With vdW-DF2, we obtain for O at the N position in layered hexagonal aluminum nitride (1 in 24) (remark: doubtful) a net spin moment of the cell of 0.250 μB and a largest spin moment on one atom of 0.018 μB.

With PBEsol, we obtain for ordered Sr0.25Ca0.75O [R-3m] an electron effective mass of 0.54 m_e.